Computed values

crystal & system & functional & remark & nearest Hf neighbor distance of the F solute [angstrom] & nearest O neighbor distance of the F solute [angstrom] & q$_{Bader}$ of the F solute [e] & Voronoi polyhedral volume of the F solute atom [Å^3] \\
\hline
F substituting for O at the (100) twin boundary in monoclinic HfO2 & most stable site, charge +1, one solute atom per 1.10 nm² & r2SCAN & no finite-size charge correction & 2.15 & 2.47 & -0.81 & 13.4 \\